[r2SCAN+rVV10] Ba1 Se4 Ta2 [P-6m2, #187]: calculated density = 7.81 g cm⁻³, crystal binding energy relative to isolated atoms = 5.53 eV per atom